Simulation summary

* Si0.5Ge0.5(100)-(2×1):Cl with one Cl per dimer atom, C atom (in C2H4; bonded to 2 H and C, and to Si of the surface) of reacted C2H4 (inserted into a surface Ge-Si bond), coverage 0.82 per nm²: r²SCAN+rVV10 (remark: one random arrangement of the alloy; other products may be lower) bond distance R(C–H) 1.10 angstrom, C–C bond length 1.51 angstrom, carbon–silicon bond distance to the surface 1.88 angstrom, height above the topmost non-hydrogen atom of the adsorbate-free surface -0.4 angstrom
* adsorbate-free Cu (111) facet, C atom (in C6H18N3Sn; bonded to 3 H and N; one of 6 alike) of reacted Sn(NMe2)4 (split into C6H18N3Sn (on Cu) and C2H6N (on Cu)), coverage 0.67 per nm²: r²SCAN+rVV10 (remark: other products may be lower) bond distance R(C–H) 1.10 angstrom, bond distance R(C–N) 1.44 angstrom, height above the topmost non-hydrogen atom of the adsorbate-free surface 3.3 angstrom
* bare GaN(10-10), C atom (bonded to 2 H, C and Al; one of 2 alike) of intact adsorbed AlEt3, coverage 1.01 per nm²: r²SCAN+rVV10 (remark: at best metastable, as a reacted form is lower) bond distance R(C–H) 1.10 angstrom, C–C bond length 1.53 angstrom, bond distance R(C–Al) 1.98 angstrom, height above the topmost non-hydrogen atom of the adsorbate-free surface 2.9 angstrom
* adsorbate-free Ru (0001) facet, C atom (bonded to H, O and 2 C; C-O 1.43 Å, C-C 1.51 to 1.52 Å; one of 3 alike) of intact adsorbed Hf(OiPr)4, coverage 0.63 per nm²: r²SCAN+rVV10 bond distance R(C–H) 1.10 angstrom, height above the topmost non-hydrogen atom of the adsorbate-free surface 3.2 angstrom
* hydroxylated (-111) face of monoclinic-phase HfO2 bearing 2.3 terminal and 2.3 bridging OH groups per square nanometer, C atom (bonded to 3 H and C; one of 8 alike) of intact adsorbed Ti(OiPr)4, coverage 0.57 per nm²: r²SCAN+rVV10 bond distance R(C–H) 1.09 angstrom, C–C bond length 1.52 angstrom, height above the topmost non-hydrogen atom of the adsorbate-free surface 2.7 angstrom
* α-cristobalite SiO2(101) surface with 4.9 single silanol groups per nm², C atom (in C2H6OSSb; bonded to 2 H, O and C) of the adsorbed product of the step O-Sb(OEt)2* + H2S → O-Sb(OEt)(SH)* + EtOH (earlier: Sb(OEt)3 binds at O-H and loses OEt as EtOH), coverage 0.61 per nm²: r²SCAN+rVV10 (remark: the product may have lower forms) bond distance R(C–H) 1.10 angstrom, bond distance R(C–O) 1.44 angstrom, C–C bond length 1.51 angstrom, height above the topmost non-hydrogen atom of the adsorbate-free surface 2.1 angstrom
* α-Al2O3 (0001) (hydroxylated, bridging OH: 15.3 nm⁻²), C atom (in a molecule with no bond to the surface; bonded to 2 H, N and C; one of 2 alike) of intact adsorbed trimethyl(pyrrolidino)silane, coverage 0.73 per nm²: r²SCAN+rVV10 bond distance R(C–H) 1.10 angstrom, bond distance R(C–N) 1.49 angstrom, C–C bond length 1.53 angstrom, height above the topmost non-hydrogen atom of the adsorbate-free surface 3.1 angstrom
* surface-hydroxylated anatase TiO2(001) (4.7 OH_t/nm²), C atom (in C4H10AlO; bonded to 3 H and C; one of 2 alike) of the adsorbed product of the step O-H* + AlMe2(OiPr) → O-AlMe(OiPr)* + CH4, coverage 0.78 per nm²: r²SCAN+rVV10 (remark: the real surface's full reconstruction is left out; the product may have lower forms) bond distance R(C–H) 1.09 angstrom, C–C bond length 1.52 angstrom, height above the topmost non-hydrogen atom of the adsorbate-free surface 3.1 angstrom
* bare GaAs(110), C atom (bonded to 3 H and Al; C-Al 1.95 Å) of intact adsorbed AlMe2Cl, coverage 0.74 per nm²: r²SCAN+rVV10 bond distance R(C–H) 1.09 angstrom, height above the topmost non-hydrogen atom of the adsorbate-free surface 3.4 angstrom
* bare r-SnO2(110) (rutile phase), C atom (in C3H9Si; bonded to 3 H and Si; C-Si 1.85 Å; one of 2 alike) of reacted SiMe3Cl (split into C3H9Si (on O) and Cl (on Sn)), coverage 0.78 per nm²: r²SCAN+rVV10 (remark: other products may be lower) bond distance R(C–H) 1.09 angstrom, height above the topmost non-hydrogen atom of the adsorbate-free surface 2.5 angstrom
* fluorinated hexagonal (wurtzite) ZnO(10-10) with a surface F density of 11.9 nm⁻², C atom (bonded to 3 H and C) of intact adsorbed acetic acid, coverage 0.75 per nm²: r²SCAN+rVV10 (remark: the surface is metastable, as it has a lower form) bond distance R(C–H) 1.09 angstrom, C–C bond length 1.48 angstrom, height above the topmost non-hydrogen atom of the adsorbate-free surface 1.7 angstrom
* OH-terminated m-ZrO2(-111) (4.5 bridging OH nm⁻²), C atom (bonded to 3 H and C) of intact adsorbed BuNH2, coverage 0.75 per nm²: r²SCAN+rVV10 (remark: a bond of the surface opens) bond distance R(C–H) 1.09 angstrom, C–C bond length 1.52 angstrom, height above the topmost non-hydrogen atom of the adsorbate-free surface 2.2 angstrom
* clean Ge(100)-p(2×2) surface with asymmetric dimers, C atom (in C6H14N; bonded to 3 H and C; one of 4 alike) of the adsorbed product of the step SiH3(NiPr2) → SiH3* + NiPr2*, coverage 0.78 per nm²: r²SCAN+rVV10 (remark: the product may have lower forms) bond distance R(C–H) 1.09 angstrom, C–C bond length 1.53 angstrom, height above the topmost non-hydrogen atom of the adsorbate-free surface 2.0 angstrom
* (0001) surface of β-Si3N4 with OH and NH coverages of 6.0 and 6.0 nm⁻², C atom (bonded to 3 H and C; C-C 1.54 Å) of intact adsorbed AlEt3, coverage 0.67 per nm²: r²SCAN+rVV10 (remark: the surface is metastable, as it has a lower form) bond distance R(C–H) 1.09 angstrom, height above the topmost non-hydrogen atom of the adsorbate-free surface 2.7 angstrom
* bare (111) face of Cu2O, C atom (in C6H16NSi; bonded to H, N and 2 C; one of 2 alike) of reacted SiH3(NiPr2) (split into C6H16NSi (on Cu and O) and H (on Cu)), coverage 0.81 per nm²: r²SCAN+rVV10 (remark: another termination may be more stable; the surface is metastable, as it has a lower form; includes a rearrangement of the slab; other products may be lower) bond distance R(C–H) 1.09 angstrom, bond distance R(C–N) 1.52 angstrom, C-C bond length (min) 1.52 angstrom, maximum C–C bond length 1.53 angstrom, height above the topmost non-hydrogen atom of the adsorbate-free surface 2.4 angstrom
* Mo(110)-(2×1) with 0.5 ML of O in threefold hollow sites, C atom (in C13H17HfO; bonded to H, 2 C and Hf; one of 8 alike) of reacted Hf(MeCp)2Me(OMe) (split into C13H17HfO (on Mo and O) and CH3 (on Mo)), coverage 0.55 per nm²: r²SCAN+rVV10 (remark: other products may be lower) bond distance R(C–H) 1.08 angstrom, C-C bond length (min) 1.41 angstrom, maximum C–C bond length 1.42 angstrom, bond distance R(C–Hf) 2.49 angstrom, height above the topmost non-hydrogen atom of the adsorbate-free surface 2.3 angstrom
* adsorbate-free Ti (0001) facet, C atom (in C5H14NSi; bonded to 2 H and N, and to 3 Ti of the surface) of reacted SiMe3(NMe2) (split into C5H14NSi (on Ti) and H (on Ti)), coverage 0.84 per nm²: r²SCAN+rVV10 (remark: other products may be lower) bond distance R(C–H) 1.11 angstrom, bond distance R(C–N) 1.50 angstrom, minimum adsorbate–substrate bond length d(C–Ti) 2.33 angstrom, largest C(adsorbate)–Ti(surface) bond distance 2.44 angstrom, height above the topmost non-hydrogen atom of the adsorbate-free surface 1.9 angstrom
* adsorbate-free Al (111) facet, C atom (in C12H10Co2O6; bonded to H, C and 2 Co) of reacted dicobalt hexacarbonyl tert-butylacetylene (rearranged), coverage 0.91 per nm²: r²SCAN+rVV10 (remark: other products may be lower) bond distance R(C–H) 1.08 angstrom, C–C bond length 1.32 angstrom, bond distance R(C–Co) 1.98 angstrom, height above the topmost non-hydrogen atom of the adsorbate-free surface 5.3 angstrom
* adsorbate-free W (110) facet, C atom (bonded to H, 2 C and Ru; C-C 1.44 to 1.47 Å, C-Ru 2.24 Å) of intact adsorbed (benzene)(1,3-cyclohexadiene)ruthenium, coverage 0.88 per nm²: r²SCAN+rVV10 (remark: partly dissociated, with a bond stretched by over 18%) bond distance R(C–H) 1.09 angstrom, height above the topmost non-hydrogen atom of the adsorbate-free surface 2.8 angstrom
* F-covered Si(100)-p(2×1) with all dimers doubly occupied (one F per dimer Si), C atom (in C6H15O3Si; bonded to 3 H and C; one of 3 alike) of reacted Si(OEt)4 (split into C6H15FO3Si (with F from the slab, with no bond to the surface) and C2H5O (on Si)), coverage 0.85 per nm²: r²SCAN+rVV10 (remark: other products may be lower) bond distance R(C–H) 1.09 angstrom, C–C bond length 1.51 angstrom, height above the topmost non-hydrogen atom of the adsorbate-free surface 2.3 angstrom
* am-Ta2O5 with a surface OH concentration of 4.7 per nm², C atom (in C8H19N2Ta; bonded to 2 H, N and C; C-N 1.47 Å, C-C 1.52 Å) of the adsorbed product of the step O-H* + O-Ta(NtBu)(NEt2)2* → (O)2Ta(NtBu)(NEt2)* + HNEt2 (earlier: Ta(NtBu)(NEt2)3 binds at O-H and loses NEt2 as HNEt2), coverage 0.79 per nm²: r²SCAN+rVV10 (remark: one small patch, and a learned potential made the glass; the surface is metastable, as it has a lower form; the product may have lower forms) bond distance R(C–H) 1.10 angstrom, height above the topmost non-hydrogen atom of the adsorbate-free surface -1.2 angstrom
* adsorbate-free Co (0001) facet, C atom (bonded to H, 2 C and Ru; C-C 1.50 to 1.54 Å, C-Ru 2.15 Å; one of 2 alike) of intact adsorbed (benzene)(1,3-cyclohexadiene)ruthenium, coverage 1.19 per nm²: r²SCAN+rVV10 (remark: partly dissociated, with a bond stretched by over 18%) bond distance R(C–H) 1.09 angstrom, height above the topmost non-hydrogen atom of the adsorbate-free surface 2.8 angstrom
* BN (F-43m), C on B's site next to interstitial H, charge 0, C3v symmetry: RPBE at r²SCAN's lattice C–H bond length at the defect 1.086 angstrom
* TiN(111), with a full layer of O in the places of the next N, and H on one O in three, C atom (in C2H5Zn; bonded to 2 H, C and Zn) of the adsorbed product of the step O-H* + ZnEt2 → O-ZnEt* + C2H6, coverage 1.08 per nm²: r²SCAN+rVV10 (remark: an idealized termination; the product may have lower forms) bond distance R(C–H) 1.09 angstrom, C–C bond length 1.53 angstrom, bond distance R(C–Zn) 1.93 angstrom, height above the topmost non-hydrogen atom of the adsorbate-free surface 3.1 angstrom
* CuAu-I ordered InGaAs2 (P-4m2), C on As's site next to interstitial H, In and Ga in alternate (001) planes (the real alloy is mostly random), charge 0, Cs symmetry: r2SCAN meta-GGA (remark: the structure may be metastable in r2SCAN) C-H bond distance at the defect in the 64-site cell with one k-point 1.107 angstrom, total spin moment m_spin 0 μ_B
* adsorbate-free Ir (111) facet, C atom (in C4H10AlO; bonded to H, O and 2 C) of the adsorbed product of the step AlMe2(OiPr) → AlMe(OiPr)* + Me*, coverage 0.98 per nm²: r²SCAN+rVV10 (remark: the product may have lower forms) bond distance R(C–H) 1.11 angstrom, bond distance R(C–O) 1.44 angstrom, C–C bond length 1.51 angstrom, height above the topmost non-hydrogen atom of the adsorbate-free surface 3.0 angstrom
* bare (110) face of RuAl, C atom (bonded to H, 2 C and Pt, and to Al of the surface) of intact adsorbed Pt(MeCp)Me3, coverage 1.00 per nm²: r²SCAN+rVV10 (remark: partly dissociated, with a bond stretched by over 18%; at best metastable, as a reacted form is lower) bond distance R(C–H) 1.11 angstrom, C-C bond length (min) 1.52 angstrom, maximum C–C bond length 1.54 angstrom, bond distance R(C–Pt) 2.28 angstrom, carbon–aluminum bond distance to the surface 2.30 angstrom, height above the topmost non-hydrogen atom of the adsorbate-free surface 2.4 angstrom
* uncovered, distorted (100) face of TaN in its cubic phase, C atom (bonded to 2 H, N and C; one of 4 alike) of intact adsorbed Zr(NEtMe)4, coverage 0.65 per nm²: r²SCAN+rVV10 (remark: the thin slab distorts; the surface is metastable, as it has a lower form) bond distance R(C–H) 1.10 angstrom, bond distance R(C–N) 1.48 angstrom, C–C bond length 1.52 angstrom, height above the topmost non-hydrogen atom of the adsorbate-free surface 2.4 angstrom